Calculated properties

Compound & Method & P-L bond length in the reactant (L = leaving ligand, bound through O) [Å] & Overall Wiberg-Mayer bond order between the leaving ligand and the rest of the complex & k$_{rel}$ (relaxed force constant) of the bond undergoing dissociation [N/m] & Bader charge of the leaving ligand in the reactant [e] & D$_{e}$ to unrelaxed fragments [kJ/mol] \\
\hline
the gas-phase reaction PMe2(OiPr) → PMe2 + OiPr & PBE0-D3(BJ) & 1.653 & 0.82 & 398 & -0.77 & 359 \\